{"formula": "KAg2As", "sg": "I4/mmm", "xc": "r2SCAN meta-GGA", "average volume per atom [Å3/atom]": 28.6}